Simulation summary

Co2AlSi (P21) was studied in HSE06 (remark: doubtful: it includes the strain energy of another functional's geometry), where its energy of mixing from CoSi and CoAl in the P213 structure equals -160.7 meV/atom.